First-principles data

Task: estimate the DFT-HSE06 result for Be on Ga's site next to interstitial H in wurtzite GaN in P63mc (in its lowest form at each charge) (remark: not checked against measurements).
Answer: change in formation energy at a hydrostatic volume change of -1.5% (charge 0) -37 meV, change in formation energy at a hydrostatic volume change of +1.5% (charge 0) 31 meV, change in formation energy at -2% biaxial strain in the (001) plane (charge 0) -292 meV, change in formation energy at +2% biaxial strain in the (001) plane (charge 0) 263 meV, change in formation energy at -1% strain under uniaxial stress along [100] (charge 0) -48 meV and change in formation energy at +1% strain under uniaxial stress along [100] (charge 0) 46 meV

Q: What does DFT-HSE06 give for Mg on B's site next to interstitial H in BN in F-43m (in its lowest form at each charge) (remark: not checked against measurements)?
A: The change in formation energy at a hydrostatic volume change of -1.5% (charge 0) is 464 meV, the change in formation energy at a hydrostatic volume change of +1.5% (charge 0) is -455 meV, the change in formation energy at -2% biaxial strain in the (001) plane in the most favourable orientation (charge 0) is 949 meV, the change in formation energy at +2% biaxial strain in the (001) plane in the most favourable orientation (charge 0) is -959 meV, the change in formation energy at -1% strain under uniaxial stress along [110] in the most favourable orientation (charge 0) is 218 meV and the change in formation energy at +1% strain under uniaxial stress along [110] in the most favourable orientation (charge 0) is -263 meV.

Q: What does DFT-HSE06 give for Be on Si's site next to vanadium (V, which isn't a vacancy) on Si's site in 4H-SiC in P63mc (in its lowest form at each charge) (remark: not checked against measurements)?
A: The change in formation energy at a hydrostatic volume change of -1.5% (charge -2, Fermi level at the valence band top) is 61 meV, the change in formation energy at a hydrostatic volume change of +1.5% (charge -2, Fermi level at the valence band top) is -65 meV, the change in formation energy at -2% biaxial strain in the (001) plane (charge -2, Fermi level at the valence band top) is 74 meV, the change in formation energy at +2% biaxial strain in the (001) plane (charge -2, Fermi level at the valence band top) is -493 meV, the change in formation energy at -1% strain under uniaxial stress along [100] in the most favourable orientation (charge -2, Fermi level at the valence band top) is -89 meV and the change in formation energy at +1% strain under uniaxial stress along [100] in the most favourable orientation (charge -2, Fermi level at the valence band top) is -139 meV.

Task: estimate the DFT-HSE06 result for Ga on Al's site next to Y on Al's site in alpha-Al2O3 in R-3c (in its lowest form at each charge) (remark: the supercell may bias an open shell's anisotropy; not checked against measurements).
Answer: change in formation energy at a hydrostatic volume change of -1.5% (charge +1, Fermi level at the valence band top) 414 meV, change in formation energy at a hydrostatic volume change of +1.5% (charge +1, Fermi level at the valence band top) -407 meV, change in formation energy at -2% biaxial strain in the (001) plane (charge +1, Fermi level at the valence band top) 1088 meV, change in formation energy at +2% biaxial strain in the (001) plane (charge +1, Fermi level at the valence band top) -884 meV, change in formation energy at -1% strain under uniaxial stress along [100] in the most favourable orientation (charge +1, Fermi level at the valence band top) 167 meV and change in formation energy at +1% strain under uniaxial stress along [100] in the most favourable orientation (charge +1, Fermi level at the valence band top) -175 meV

Q: What does DFT-HSE06 give for B on Ga's site next to Ga on As's site in zinc-blende GaAs in F-43m (in its lowest form at each charge)?
A: The change in formation energy at a hydrostatic volume change of -1.5% (charge -1, Fermi level at the valence band top) is -125 meV, the change in formation energy at a hydrostatic volume change of +1.5% (charge -1, Fermi level at the valence band top) is 115 meV, the change in formation energy at -2% biaxial strain in the (001) plane in the most favourable orientation (charge -1, Fermi level at the valence band top) is -363 meV, the change in formation energy at +2% biaxial strain in the (001) plane in the most favourable orientation (charge -1, Fermi level at the valence band top) is -25 meV, the change in formation energy at -1% strain under uniaxial stress along [110] in the most favourable orientation (charge -1, Fermi level at the valence band top) is -160 meV and the change in formation energy at +1% strain under uniaxial stress along [110] in the most favourable orientation (charge -1, Fermi level at the valence band top) is -8 meV.

Task: estimate the DFT-HSE06 result for substitutional indium paired with substitutional tellurium in Si-I (global-minimum configuration found for each charge state).
Answer: change in formation energy at a hydrostatic volume change of -1.5% (charge +1, Fermi level at the valence band top) 222 meV, change in formation energy at a hydrostatic volume change of +1.5% (charge +1, Fermi level at the valence band top) -217 meV, change in formation energy at -2% biaxial strain in the (001) plane in the most favourable orientation (charge +1, Fermi level at the valence band top) 459 meV, change in formation energy at +2% biaxial strain in the (001) plane in the most favourable orientation (charge +1, Fermi level at the valence band top) -206 meV, change in formation energy at -1% strain under uniaxial stress along [110] in the most favourable orientation (charge +1, Fermi level at the valence band top) 152 meV and change in formation energy at +1% strain under uniaxial stress along [110] in the most favourable orientation (charge +1, Fermi level at the valence band top) -55 meV

Q: What does DFT-HSE06 give for hafnium replacing aluminum paired with a native nitrogen interstitial in 2H-AlN (global-minimum configuration found for each charge state) (remark: not checked against measurements)?
A: The change in formation energy at a hydrostatic volume change of -1.5% (charge 0) is 342 meV, the change in formation energy at a hydrostatic volume change of +1.5% (charge 0) is -331 meV, the change in formation energy at -2% biaxial strain in the (001) plane (charge 0) is 1035 meV, the change in formation energy at +2% biaxial strain in the (001) plane (charge 0) is -965 meV, the change in formation energy at -1% strain under uniaxial stress along [100] in the most favourable orientation (charge 0) is 172 meV and the change in formation energy at +1% strain under uniaxial stress along [100] in the most favourable orientation (charge 0) is -182 meV.

Task: estimate the DFT-HSE06 result for calcium replacing lanthanum paired with a hydrogen interstitial defect in rhombohedral LaAlO3 (global-minimum configuration found for each charge state) (remark: rough, as the host's stress is far from linear; the supercell may bias an open shell's anisotropy; not checked against measurements).
Answer: change in formation energy at a hydrostatic volume change of -1.5% (charge +1, Fermi level at the valence band top) 35 meV, change in formation energy at a hydrostatic volume change of +1.5% (charge +1, Fermi level at the valence band top) -40 meV, change in formation energy at +2% biaxial strain in the (001) plane (charge +1, Fermi level at the valence band top) -84 meV and change in formation energy at -1% strain under uniaxial stress along [100] in the most favourable orientation (charge +1, Fermi level at the valence band top) 79 meV

Q: What does DFT-HSE06 give for calcium replacing zirconium paired with fluorine replacing oxygen in monoclinic ZrO2 (global-minimum configuration found for each charge state) (remark: not checked against measurements)?
A: The change in formation energy at a hydrostatic volume change of -1.5% (charge -1, Fermi level at the valence band top) is 142 meV, the change in formation energy at a hydrostatic volume change of +1.5% (charge -1, Fermi level at the valence band top) is -130 meV, the change in formation energy at -2% biaxial strain in the (001) plane (charge -1, Fermi level at the valence band top) is 305 meV, the change in formation energy at +2% biaxial strain in the (001) plane (charge -1, Fermi level at the valence band top) is -271 meV, the change in formation energy at -1% strain under uniaxial stress along [100] (charge -1, Fermi level at the valence band top) is 82 meV and the change in formation energy at +1% strain under uniaxial stress along [100] (charge -1, Fermi level at the valence band top) is -84 meV.

Q: What does DFT-HSE06 give for a rhodium interstitial defect in m-HfO2 (global-minimum configuration found for each charge state) (remark: the supercell may bias an open shell's anisotropy; not checked against measurements)?
A: The change in formation energy at a hydrostatic volume change of -1.5% (charge +2, Fermi level at the valence band top) is 161 meV, the change in formation energy at a hydrostatic volume change of +1.5% (charge +2, Fermi level at the valence band top) is -186 meV, the change in formation energy at -2% biaxial strain in the (001) plane (charge +2, Fermi level at the valence band top) is 236 meV, the change in formation energy at +2% biaxial strain in the (001) plane (charge +2, Fermi level at the valence band top) is -281 meV, the change in formation energy at -1% strain under uniaxial stress along [100] (charge +2, Fermi level at the valence band top) is 19 meV and the change in formation energy at +1% strain under uniaxial stress along [100] (charge +2, Fermi level at the valence band top) is -25 meV.

Q: What does DFT-PBEsol give for phosphorus replacing zirconium in rock-salt ZrN (remark: not checked against measurements)?
A: The change in formation energy at a hydrostatic volume change of -1.5% is -38 meV, the change in formation energy at a hydrostatic volume change of +1.5% is 24 meV, the change in formation energy at -2% biaxial strain in the (001) plane is -136 meV, the change in formation energy at +2% biaxial strain in the (001) plane is 6 meV, the change in formation energy at -1% strain under uniaxial stress along [100] is -21 meV and the change in formation energy at +1% strain under uniaxial stress along [100] is 7 meV.

Task: estimate the DFT-HSE06 result for tantalum replacing hafnium paired with an oxygen vacancy in ordered Hf0.5Zr0.5O2 in Pc, monoclinic (alloy with ordered site occupancies, energetically preferred defect structure taken separately for each charge) (remark: not checked against measurements).
Answer: change in formation energy at a hydrostatic volume change of -1.5% (charge +1, Fermi level at the valence band top) -112 meV, change in formation energy at a hydrostatic volume change of +1.5% (charge +1, Fermi level at the valence band top) 96 meV, change in formation energy at -2% biaxial strain in the (001) plane (charge +1, Fermi level at the valence band top) -154 meV, change in formation energy at +2% biaxial strain in the (001) plane (charge +1, Fermi level at the valence band top) 60 meV, change in formation energy at -1% strain under uniaxial stress along [100] (charge +1, Fermi level at the valence band top) 1 meV and change in formation energy at +1% strain under uniaxial stress along [100] (charge +1, Fermi level at the valence band top) -9 meV

Q: What does DFT-HSE06 give for boron replacing silicon paired with titanium replacing hafnium in hafnon (HfSiO4) (global-minimum configuration found for each charge state) (remark: the pair may not be bound; the supercell may bias an open shell's anisotropy; not checked against measurements)?
A: The change in formation energy at a hydrostatic volume change of -1.5% (charge -3, Fermi level at the valence band top) is 28 meV, the change in formation energy at a hydrostatic volume change of +1.5% (charge -3, Fermi level at the valence band top) is -56 meV, the change in formation energy at -2% biaxial strain in the (001) plane (charge -3, Fermi level at the valence band top) is -18 meV, the change in formation energy at +2% biaxial strain in the (001) plane (charge -3, Fermi level at the valence band top) is -180 meV, the change in formation energy at -1% strain under uniaxial stress along [100] in the most favourable orientation (charge -3, Fermi level at the valence band top) is -15 meV and the change in formation energy at +1% strain under uniaxial stress along [100] in the most favourable orientation (charge -3, Fermi level at the valence band top) is -51 meV.

Task: estimate the DFT-HSE06 result for Be on Ga's site next to C on O's site in β-Ga2O3 in C2/m (in its lowest form at each charge) (remark: not checked against measurements).
Answer: change in formation energy at a hydrostatic volume change of -1.5% (charge +1, Fermi level at the valence band top) 64 meV, change in formation energy at a hydrostatic volume change of +1.5% (charge +1, Fermi level at the valence band top) -76 meV, change in formation energy at -2% biaxial strain in the (001) plane (charge +1, Fermi level at the valence band top) 18 meV, change in formation energy at +2% biaxial strain in the (001) plane (charge +1, Fermi level at the valence band top) -17 meV, change in formation energy at -1% strain under uniaxial stress along [100] (charge +1, Fermi level at the valence band top) 4 meV and change in formation energy at +1% strain under uniaxial stress along [100] (charge +1, Fermi level at the valence band top) -9 meV

Q: What does DFT-HSE06 give for selenium replacing oxygen in zincite (ZnO) (global-minimum configuration found for each charge state) (remark: not checked against measurements)?
A: The change in formation energy at a hydrostatic volume change of -1.5% (charge 0) is 219 meV, the change in formation energy at a hydrostatic volume change of +1.5% (charge 0) is -213 meV, the change in formation energy at -2% biaxial strain in the (001) plane (charge 0) is 288 meV, the change in formation energy at +2% biaxial strain in the (001) plane (charge 0) is -298 meV, the change in formation energy at -1% strain under uniaxial stress along [100] in the most favourable orientation (charge 0) is 40 meV and the change in formation energy at +1% strain under uniaxial stress along [100] in the most favourable orientation (charge 0) is -42 meV.

Task: estimate the DFT-HSE06 result for selenium replacing phosphorus paired with a hydrogen interstitial defect in zinc-blende InP in F-43m, cubic (global-minimum configuration found for each charge state).
Answer: change in formation energy at a hydrostatic volume change of -1.5% (charge 0) 68 meV, change in formation energy at a hydrostatic volume change of +1.5% (charge 0) -68 meV, change in formation energy at -2% biaxial strain in the (001) plane in the most favourable orientation (charge 0) 86 meV, change in formation energy at +2% biaxial strain in the (001) plane in the most favourable orientation (charge 0) -82 meV, change in formation energy at -1% strain under uniaxial stress along [110] in the most favourable orientation (charge 0) 19 meV and change in formation energy at +1% strain under uniaxial stress along [110] in the most favourable orientation (charge 0) -24 meV